Calculated properties

crystal; symmetry; case; method; remark; result
ReIr5; Cmmm, orthorhombic; +1.5% equibiaxial strain in (001); PBEsol; -; frequency of the lowest Γ-point optical mode (negative values denote imaginary frequencies) 99.50 cm⁻¹
AgTlTe; Cmcm, orthorhombic; -; PBEsol; without LO-TO splitting; ω_max(Γ) 114 cm⁻¹
AlLa2Y; I-4m2; -; r²SCAN; without LO-TO splitting; ω_max(Γ) 174 cm⁻¹
elpasolite Rb2NaInF6; -; -; PBEsol; -; V/N 16 Å³/atom
HfZr3Zn4; Im-3m; -; PBEsol; without LO-TO splitting; ω_max(Γ) 258 cm⁻¹
Rb2MnSnS4; I-42m; -; r²SCAN; -; "D_calc 3.632 g/cm3; ⟨d_NN⟩ 2.654 angstrom; length of lattice vector a 8.059 angstrom; unit-cell edge length c 6.656 angstrom; mean Rb-site bond distance (CN = 10) 3.436 angstrom"
In7Sn2; P-31m; -; PET-OMat-S (machine-learned potential); -; V/N 28 Å³/atom
rhombohedral ZnIn2S4; R3m, rhombohedral; +1.5% equibiaxial strain in (0001); rVV10; -; "elastic strain energy 3.657 meV atom⁻¹; mean in-plane stress (negative in compression) 1.599 GPa"
Ba2ScBiO6; R-3, rhombohedral; -; PBEsol; -; "frequency of the lowest Γ-point optical mode (negative values denote imaginary frequencies) 15.44 cm⁻¹; average ε_∞ 5.181; static refractive index n(0) averaged over directions 2.276"
Pd3ZnO6; Cmmm; -; PBEsol; -; V/N 11 Å³/atom
ordered CdS0.5Te0.5; Pmn21, orthorhombic; -; PET-OMAD-S (machine-learned potential); -; V/N 29 Å³/atom
Na3Au2Br; P4/mmm, tetragonal; -; PBEsol; -; calculated band-gap energy 0.0 eV